Calculated properties

HSE run on silica (P6322, #182), Be-on-Si substitution, site fraction 1/12 (remark: doubtful: the cell's symmetry or starting geometry may have kept it from a lower structure) finished: substitution energy E_sub = 7.33 eV
r²SCAN run on YTlSeTe (11-20) surface (P-6m2, #187), 10.5-Å-thick slab finished: E_vac − E_VBM = 4.55 eV
GGA-PBEsol run on intermetallic Nb5Mo4Al (P4/mmm, #123), neutral Nb on the Mo site (8-fold site), supercell of 40 atoms finished: N(E) within ~0.4 eV of E_F = 0.699 states/eV per atom
GGA-PBEsol run on Nb3Pd (Cmmm), (010) surface, 4.4 Å film finished: specific surface energy = 2.29 J m⁻²
GGA-PBEsol run on fluorite plutonium dioxide, neutral Li interstitial, supercell of 24 atoms (remark: doubtful) finished: N(E) within ~0.4 eV of E_F = 1.144 states/eV per atom, spin polarization near E_F = 100 %
r²SCAN run on AgCrTiS4 (silver chromium titanium sulfide) (P2/m, #10), Cd-on-Cr substitution, site fraction 1/4 finished: substitution energy E_sub = 2.57 eV
GGA-PBEsol run on intermetallic SrRu2IrGa4 (R-3m, #166) finished: N(E) within ~0.4 eV of E_F = 0.526 states/eV per atom
GGA-PBEsol run on LaTa2Ru3 (P4/mmm), neutral Ru interstitial, 24-atom cell, from the pure elements finished: energy of formation = 3.90 eV
GGA-PBEsol run on CsGaP (cesium gallium phosphide) (Immm, #71) finished: calculated E_g = 0.00 eV
r²SCAN+rVV10 run on KHO (010) surface (P21/c, #14), 5.9-Å-thick slab finished: CBM depth below vacuum = 0.60 eV
r²SCAN run on intermetallic MnFe3Co (I4mm, #107), neutral missing Fe atom (next to 4 Fe and 4 Mn), 25-atom host supercell, chemical potentials taken from the elemental phases (remark: doubtful: it includes the strain energy of another functional's geometry) finished: energy of formation = 1.66 eV
GGA-PBEsol run on TiAu12Ag3 (P4/mmm), neutral Ag vacancy (site 1 of 2), 32-atom cell finished: N(E) within ~0.4 eV of E_F = 0.529 states/eV per atom, spin polarization near E_F = 14.44 %, net magnetic moment of the simulation cell (spin only) = 1.807 μ_B, maximum atom-resolved spin moment = 0.625 μ_B
SG4 run on LiCl2 (lithium chloride) (P-1, #2), (100) slab, 10.5-Å-thick slab finished: calculated E_g = 2.77 eV
HSE run on KLi2SbSe4 (100) surface (I-42m, #121), 10.5-Å-thick slab finished: calculated E_g = 2.53 eV
r²SCAN run on intermetallic V3WIr4 (Imm2, #44) finished: ρ_calc = 16.40 g/cm^3, average nearest-neighbor distance ⟨d_NN⟩ = 2.507 angstrom, length of lattice vector a = 5.596 angstrom, lattice constant b = 6.826 angstrom, c-axis lattice parameter = 5.860 angstrom, average distance between V and its 11 nearest neighbours = 2.669 angstrom
HSE03+SOC run on Ta2Mo2CN (P-3m1, #164) finished: calculated E_g = 0.00 eV
r²SCAN run on Be12Ti (C2/m) finished: N(E) within ~0.4 eV of E_F = 0.197 states/eV per atom
PET-MAD-S 1.6 (machine-learned potential) run on intermetallic HfPt2Cu (I4/mmm, #139) finished: bulk modulus K = 180 GPa
r²SCAN run on intermetallic Y6In5Ga (C2/m, #12), neutral missing Y atom (next to 2 Ga, 6 In and 6 Y), supercell of 36 atoms finished: N(E) within ~0.4 eV of E_F = 0.535 states/eV per atom
GGA-PBEsol run on BaPb7Si4O16 (Pm, #6) finished: formation energy = -2.06 eV/atom
HSE12s run on magnesium metasilicate perovskite finished: calculated largest gap near E_F = 8.865 eV, calculated energy of the lowest unoccupied state relative to the highest occupied state = 8.865 eV [observed: MgSiO3 (enstatite, Pbca): band gap = 8.8 eV (300 K, normal-incidence specular reflectance)]
GGA-PBEsol run on intermetallic Pt3Ni2Au (110) surface (P4/mmm, #123), 7.7-Å-thick slab finished: N(E) within ~0.2 eV of E_F = 1.421 states/eV per atom, spin polarization near E_F = -48.68 %, maximum atom-resolved spin moment = 0.779 μ_B
PET-OMat-S (machine-learned potential) run on Ta2Co (I4/mcm), Cr substituting for Co, 1 in 8 finished: substitution energy E_sub = 1.50 eV
HSE run on full-Heusler NbNi2Sn (110) surface, 10.8-Å-thick slab finished: work function φ = 4.65 eV
r²SCAN run on Ag2HgSnS2Se2 (P1, #1) finished: formation energy = -0.29 eV/atom
vdW-DF-C09 run on intermetallic AuAl (Cmcm, #63), In-on-Al substitution, site fraction 1/12 (remark: doubtful) finished: N(E) within ~0.4 eV of E_F = 0.258 states/eV per atom
r²SCAN run on intermetallic SrZn3 (100) surface (C2/m, #12), 10.6-Å-thick slab finished: average nearest-neighbor distance ⟨d_NN⟩ = 2.694 angstrom, film thickness (nucleus to nucleus) = 9.587 angstrom, minimum atomic pair distance r_min = 2.426 angstrom
GGA-PBEsol run on InGa2Te3 (indium gallium telluride), neutral missing Te atom (site 2 of 6) in a sheet, 36-atom host supercell, chemical potentials taken from the elemental phases finished: energy of formation = 2.16 eV
r²SCAN+rVV10 run on iron vanadate (Pnc2, #30), Ti-on-Fe substitution, site fraction 1/4 (remark: not the ground state) finished: net magnetic moment of the simulation cell (spin only) = 14 μ_B, maximum atom-resolved spin moment = 3.922 μ_B
HSE run on Sc2C (R-3m), (10-11) surface, 14.1 Å film finished: calculated E_g = 0.00 eV
DFT-LDA run on Ca3BPO3 (P63/mmc, #194), Ge-on-B substitution, site fraction 1/6 (remark: doubtful: it includes the strain energy of another functional's geometry) finished: substitution energy E_sub = 4.48 eV
r²SCAN+rVV10 run on YSiTe3 (P-31m, #162), free-standing 2D crystal, 2-layer stack finished: CBM depth below vacuum = 4.72 eV